Task: estimate the DFT-HSE06 result for Ti2InSi [P4/mmm].
Answer: computed band gap 0.00 eV

Q: What does DFT-HSE06 give for Mg<sub>2</sub>PbCl<sub>6</sub> [P-31m, trigonal]?
A: The computed band gap is 5.23 eV.

Q: What does evGW0@r²SCAN give for Li7TaO6 [R3] (+0.5% biaxial strain in the (10-10) plane)?
A: The computed band gap is 7.36 eV.

Task: estimate the DFT-HSE06 result for Pb<sub>5</sub>Se<sub>2</sub>I<sub>6</sub> [C2/m, monoclinic].
Answer: computed band gap 2.21 eV

Task: estimate the PBEsol+DMFT result for Ni5Cu2 [Immm].
Answer: computed band gap 0.00 eV

Q: What does DSH give for Pb2HgO2Cl2 [C2/m] (+2.4% biaxial strain in the (010) plane)?
A: The computed band gap is 4.00 eV.

Task: estimate the DFT-HSE06 result for SSeTe4Zn6 [P3m1, trigonal].
Answer: computed band gap 1.48 eV

Task: estimate the evGW0@r²SCAN result for Cs2AuAs [Cmcm].
Answer: computed band gap 1.65 eV

Q: What does DFT-r2SCAN give for Pt7Pb [Fm-3m] (+2% biaxial strain in the (110) plane, other dimensions held)?
A: The computed band gap is 0.00 eV.

Q: What does DD-PBE0 give for Sc2BiSbSe6 [Cm] (+3% shear strain between [001] and [010]) (remark: doubtful: the k-points may have missed a band edge, or a crossing of bands)?
A: The computed band gap is 1.35 eV.

Task: estimate the DFT (LDA) result for Ag<sub>3</sub>NbS<sub>3</sub>Se [R3m, rhombohedral].
Answer: computed band gap 1.34 eV

Task: estimate the DFT-HSE06 result for Sc<sub>5</sub>SiS<sub>4</sub> [I4/m, tetragonal].
Answer: computed band gap 0.00 eV

Task: estimate the optB86b-vdW result for Y3CoC4 [C2/m].
Answer: computed band gap 0.00 eV

Task: estimate the DFT-HSE06 result for MgCdScN [Pm, monoclinic] (Pm configuration, 33% heteroatomic pairs).
Answer: computed band gap 0.28 eV

Q: What does DFT-HSE06 give for Ti<sub>2</sub>ZnGa<sub>3</sub> [Cmmm, orthorhombic] (uniaxially strained by -0.5% along [100])?
A: The computed band gap is 0.00 eV.

Q: What does DFT-r2SCAN give for GdCuSi [P6<sub>3</sub>/mmc, hexagonal] (biaxially strained by -1.5% in the (10-10) plane)?
A: The computed band gap is 0.00 eV.

Q: What does DFT-HSE06 give for Si<sub>5</sub>Se<sub>5</sub>S [Cm, monoclinic] (using the Ge<sub>5</sub>Se<sub>5</sub>S cell parameters)?
A: The computed band gap is 0.00 eV.

Task: estimate the OFR2 result for WTiTe<sub>4</sub> [Cmm2, orthorhombic].
Answer: computed band gap 0.00 eV

Q: What does GW (G0W0 from r²SCAN) give for a sheet of AlB<sub>3</sub>N<sub>2</sub>P<sub>2</sub>?
A: The computed band gap is 3.51 eV.

Task: estimate the DFT-HSE06 result for Ba<sub>4</sub>Nb<sub>2</sub>O<sub>9</sub> [P6<sub>3</sub>/m, hexagonal].
Answer: computed band gap 5.24 eV

Q: What does HSE06+D3(BJ) give for TiSnTaTe<sub>6</sub> [P3m1, trigonal]?
A: The computed band gap is 0.00 eV.

Task: estimate the HSE12s result for In4AsSb3 [Fmm2].
Answer: computed band gap 0.26 eV

Q: What does v2-sregTM give for CdPbSSe [R3m, rhombohedral]?
A: The computed band gap is 1.07 eV.

Q: What does RS-DDH give for beta-Li<sub>3</sub>N?
A: The computed band gap is 2.60 eV.
As measured, Li3N (P6/mmm) has a band gap of 2.2 eV (300 K).

Task: estimate the GFN1-xTB (tight binding) result for moissanite-6H (SiC) (P63mc configuration 1 prior to optimization).
Answer: computed band gap 2.27 eV
In the lab, SiC (P63mc) shows a band gap of 2.86 eV (6H, 300 K).

Q: What does HSEsol give for K<sub>2</sub>NaGeOF<sub>5</sub> [I4mm, tetragonal] (biaxially strained by +2.25% in the (110) plane)?
A: The computed band gap is 5.20 eV.

Q: What does RS-DDH give for zinc-blende BeS [F-43m, cubic] (biaxially strained by +1% in the (001) plane)?
A: The computed band gap is 4.24 eV.
Experiment gives unstrained BeS (F-43m) a band gap of 5.5 eV.

Task: estimate the GW (G0W0 from HSE06) result for Mg<sub>2</sub>AgGaSeO<sub>3</sub> [Cm, monoclinic].
Answer: computed band gap 2.43 eV

Task: estimate the DFT-HSE06 result for TiNi<sub>5</sub> [Cmmm, orthorhombic] (+1.5% biaxial strain parallel to (001), zero out-of-plane strain).
Answer: computed band gap 0.00 eV

Q: What does DFT (LDA) give for CaCu [Pm-3m]?
A: The computed band gap is 0.00 eV.

Q: What does DFT-HSE06 give for TiNbAs [P4/nmm]?
A: The computed band gap is 0.00 eV.

Task: estimate the vdW-DF-cx result for KLaSn<sub>2</sub>O<sub>6</sub> [P4/mmm, tetragonal] (uniaxially strained by +2.4% along [100], zero transverse strain).
Answer: computed band gap 0.60 eV